Computed values

Within binary-encounter-Bethe (BEB) theory on G0W0 levels//ωB97X-D3(BJ), gaseous ZnFBr (name: bromofluorozinc) (remark: not checked against measurements) is found to have a total electron-impact ionization cross section at 100 eV of 7.82 Å², a total electron-impact ionization cross section at 200 eV of 6.72 Å², a total electron-impact ionization cross section at 500 eV of 4.37 Å² and a total electron-impact ionization cross section at 1000 eV of 2.81 Å².

Within binary-encounter-Bethe (BEB) theory on G0W0 levels//ωB97X-D3(BJ), gaseous SF2Cl (name: chlorodifluorosulfur) (remark: not checked against measurements) is found to have a total electron-impact ionization cross section at 100 eV of 8.70 Å², a total electron-impact ionization cross section at 200 eV of 7.29 Å², a total electron-impact ionization cross section at 500 eV of 4.49 Å² and a total electron-impact ionization cross section at 1000 eV of 2.77 Å².

gaseous SnEtCl3 (name: trichloro(ethyl)tin) was studied in binary-encounter-Bethe (BEB) theory on G0W0 levels//ωB97X-D3(BJ) (remark: not checked against measurements), where its total electron-impact ionization cross section at 100 eV equals 18.6 Å², its total electron-impact ionization cross section at 200 eV equals 14.2 Å², its total electron-impact ionization cross section at 500 eV equals 8.09 Å² and its total electron-impact ionization cross section at 1000 eV equals 4.84 Å².

Within binary-encounter-Bethe (BEB) theory on G0W0 levels//ωB97X-D3(BJ), gaseous AlH2Me (name: dihydrido(methyl)aluminium) (remark: not checked against measurements) is found to have a total electron-impact ionization cross section at 100 eV of 6.90 Å², a total electron-impact ionization cross section at 200 eV of 5.14 Å², a total electron-impact ionization cross section at 500 eV of 2.87 Å² and a total electron-impact ionization cross section at 1000 eV of 1.70 Å².

Within binary-encounter-Bethe (BEB) theory on G0W0 levels//ωB97X-D3(BJ), gaseous IrF3Cl (name: chlorotrifluoroiridium) (remark: not checked against measurements) is found to have a total electron-impact ionization cross section at 100 eV of 11.5 Å², a total electron-impact ionization cross section at 200 eV of 10.1 Å², a total electron-impact ionization cross section at 500 eV of 6.41 Å² and a total electron-impact ionization cross section at 1000 eV of 4.02 Å².

gaseous Nb(CF3)Cl4 (name: tetrachloro(trifluoromethyl)niobium) was studied in binary-encounter-Bethe (BEB) theory on Hartree-Fock orbitals with an ωB97M-V threshold (remark: not checked against measurements), where its total electron-impact ionization cross section at 100 eV equals 18.5 Å², its total electron-impact ionization cross section at 200 eV equals 15.4 Å², its total electron-impact ionization cross section at 500 eV equals 9.40 Å² and its total electron-impact ionization cross section at 1000 eV equals 5.80 Å².

Within binary-encounter-Bethe (BEB) theory on G0W0 levels//ωB97X-D3(BJ), gaseous PhNO2 (name: nitrobenzene) (remark: not checked against measurements) is found to have a total electron-impact ionization cross section at 100 eV of 17.3 Å², a total electron-impact ionization cross section at 200 eV of 14.2 Å², a total electron-impact ionization cross section at 500 eV of 8.53 Å² and a total electron-impact ionization cross section at 1000 eV of 5.23 Å².

gaseous NHMe (name: methylaminyl radical) was studied in binary-encounter-Bethe (BEB) theory on G0W0 levels//ωB97X-D3(BJ) (remark: not checked against measurements), where its total electron-impact ionization cross section at 100 eV equals 5.32 Å², its total electron-impact ionization cross section at 200 eV equals 4.29 Å², its total electron-impact ionization cross section at 500 eV equals 2.54 Å² and its total electron-impact ionization cross section at 1000 eV equals 1.54 Å².